{"compound": "tetragonal AgGaGeSe₄", "space_group": "I-4, #82", "system": "(001) facet, Ge-terminated, with 2 Se beneath, from the bulk band edges", "method": "r²SCAN+rVV10", "electron affinity (EA) [eV]": 4.06}
{"compound": "In3GaSb4", "space_group": "P-43m", "system": "(100) surface, ending in half a plane of In over 2 Sb, from the bulk band edges", "method": "HSE06 hybrid DFT", "electron affinity (EA) [eV]": 4.12}
{"compound": "monoclinic ZnBe₂Se₃", "space_group": "Cc, #9", "system": "(101) facet, Se-terminated, with ZnBe₂Se beneath, from the bulk band edges", "method": "HSE06 hybrid DFT", "electron affinity (EA) [eV]": 2.79}
{"compound": "rhombohedral Ba₄RhO₆", "space_group": "R-3c, #167", "system": "(02-21) facet, terminated by a half layer of Ba₂Rh, with O beneath, from the bulk band edges", "method": "r2SCAN meta-GGA", "electron affinity (EA) [eV]": 2.37}
{"compound": "orthorhombic NaYTiO₄", "space_group": "Pbcm, #57", "system": "(211) facet, Na₂O-terminated, with 2 O beneath, from the bulk band edges", "method": "r2SCAN meta-GGA", "electron affinity (EA) [eV]": 3.30}
{"compound": "tetragonal Sr₅Co₂N₄", "space_group": "P4/ncc, #130", "system": "(100) facet, terminated by a half layer of Sr, with SrN beneath, from the bulk band edges", "method": "r2SCAN meta-GGA", "electron affinity (EA) [eV]": 2.25}
{"compound": "tetragonal Ga₂SiSe", "space_group": "I-42d, #122", "system": "(001) facet, terminated by a half layer of Ga, with SiSe beneath, from the bulk band edges", "method": "r2SCAN meta-GGA", "electron affinity (EA) [eV]": 3.62}
{"compound": "monoclinic K₂MoO₃S", "space_group": "C2/m, #12", "system": "(001) facet, S-terminated, with O beneath, from the bulk band edges", "method": "r2SCAN meta-GGA", "electron affinity (EA) [eV]": 3.27}
{"compound": "orthorhombic Cu₂CdSiTe₂Se₂", "space_group": "Fmm2, #42", "system": "(010) facet, terminated by a half layer of Cu, with Te beneath, from the bulk band edges", "method": "HSE06 hybrid DFT", "electron affinity (EA) [eV]": 4.36}
{"compound": "Zn4P6N12Te", "space_group": "I-43m", "system": "(100) surface, ending in half a plane of P over 2 Zn, from the bulk band edges", "method": "HSE06 hybrid DFT", "electron affinity (EA) [eV]": 1.09}
{"compound": "triclinic Na₂Ir(OH)₆", "space_group": "P-1, #2", "system": "(001) facet, OH-terminated, with Na beneath, from the bulk band edges", "method": "r²SCAN+rVV10", "electron affinity (EA) [eV]": 2.67}
{"compound": "triclinic CsB₉H₁₄", "space_group": "P-1, #2", "system": "(100) facet, terminated by H (out of CsH), with a half layer of H, a half layer of H, Cs (out of CsH) and B beneath, from the bulk band edges", "method": "HSE06 hybrid DFT", "electron affinity (EA) [eV]": 1.46}
{"compound": "rhombohedral CaNi(CO₃)₂", "space_group": "R-3, #148", "system": "(01-12) facet, C-terminated, with O beneath, from the bulk band edges", "method": "HSE06 hybrid DFT", "electron affinity (EA) [eV]": 3.01}
{"compound": "X1 phase Y₂SiO₅", "system": "(010) facet, O-terminated, with Y₂O₂ beneath, from the bulk band edges", "method": "r2SCAN meta-GGA", "electron affinity (EA) [eV]": 1.42}
{"compound": "monoclinic BiSbTe₃", "space_group": "P2₁/m, #11", "system": "(100) facet, Te-terminated, with SbTe beneath, from the bulk band edges", "method": "r²SCAN+rVV10", "electron affinity (EA) [eV]": 4.47}
{"compound": "Gd4Zr3O12", "space_group": "P1", "system": "(21-3) surface, ending in 3 O over Gd4Zr3O9, from the bulk band edges", "method": "r2SCAN meta-GGA", "electron affinity (EA) [eV]": 1.20}